{"formula": "Sr2GeO4", "sg": "I4/mmm", "xc": "r2SCAN", "magnetic moment [Bohr magnetons per atom]": 0.00}
{"formula": "AuVSe3", "sg": "P2/m, monoclinic", "xc": "r2SCAN+rVV10", "remark": "the magnetic order is undecided", "magnetic moment [Bohr magnetons per atom]": 0.22}
{"formula": "AgAuCF6", "sg": "P21, monoclinic", "xc": "r2SCAN+rVV10", "magnetic moment [Bohr magnetons per atom]": 0.01}
{"formula": "CoCu2GeAs3", "sg": "P-1, triclinic", "xc": "r2SCAN+rVV10", "magnetic moment [Bohr magnetons per atom]": 0.00}
{"formula": "Zn3O2S", "sg": "P61, hexagonal", "xc": "r2SCAN+rVV10", "magnetic moment [Bohr magnetons per atom]": 0.00}
{"formula": "Mn2Pd2Be", "sg": "Immm", "xc": "r2SCAN", "magnetic moment [Bohr magnetons per atom]": 0.00}
{"formula": "BaCr2S5", "sg": "Fd-3m", "xc": "r2SCAN", "magnetic moment [Bohr magnetons per atom]": 0.50}
{"formula": "Mn3GeB", "sg": "Pm-3m, cubic", "xc": "r2SCAN", "magnetic moment [Bohr magnetons per atom]": 2.12}
{"formula": "Sc2WN4", "sg": "Cm, monoclinic", "xc": "r2SCAN", "magnetic moment [Bohr magnetons per atom]": 0.00}
{"formula": "MgMnIr", "sg": "P4/nmm", "xc": "r2SCAN", "magnetic moment [Bohr magnetons per atom]": 0.00}
{"formula": "Cu2Ga5O2N", "sg": "Cc, monoclinic", "xc": "r2SCAN", "magnetic moment [Bohr magnetons per atom]": 0.00}
{"formula": "SrCu2RhN3", "sg": "P-1, triclinic", "xc": "r2SCAN", "magnetic moment [Bohr magnetons per atom]": 0.00}
{"formula": "LaCo2B2", "sg": "I4/mmm", "xc": "r2SCAN", "magnetic moment [Bohr magnetons per atom]": 0.00}
{"formula": "Ru3Bi5", "sg": "P21/m, monoclinic", "xc": "r2SCAN+rVV10", "magnetic moment [Bohr magnetons per atom]": 0.00}
{"formula": "CaAuInO4", "sg": "C2/c, monoclinic", "xc": "r2SCAN", "magnetic moment [Bohr magnetons per atom]": 0.00}
{"formula": "BiGaO3", "sg": "Pbcm", "xc": "r2SCAN+U+rVV10", "magnetic moment [Bohr magnetons per atom]": 0.00}
{"formula": "FrNdZnPo3", "sg": "Cmcm, orthorhombic", "xc": "r2SCAN+rVV10", "remark": "4f moments left out", "magnetic moment [Bohr magnetons per atom]": 0.00}
{"formula": "V6CSb2Te2", "sg": "R-3m, rhombohedral", "xc": "PBEsol", "magnetic moment [Bohr magnetons per atom]": 0.00}
{"formula": "SnWO3", "sg": "R3m", "xc": "r2SCAN+rVV10", "magnetic moment [Bohr magnetons per atom]": 0.00}
{"formula": "SrScO", "sg": "Cmcm, orthorhombic", "xc": "r2SCAN", "remark": "the magnetic order is undecided", "magnetic moment [Bohr magnetons per atom]": 0.03}
{"formula": "NbW3O8", "sg": "Pmmm", "xc": "PBEsol", "magnetic moment [Bohr magnetons per atom]": 0.00}
{"formula": "WN2O7", "sg": "P21, monoclinic", "xc": "r2SCAN+rVV10", "magnetic moment [Bohr magnetons per atom]": 0.00}
{"formula": "Co8Sn", "sg": "R-3", "xc": "r2SCAN", "magnetic moment [Bohr magnetons per atom]": 1.67}
{"formula": "La2NiAl7", "sg": "I41md, tetragonal", "xc": "r2SCAN", "magnetic moment [Bohr magnetons per atom]": 0.00}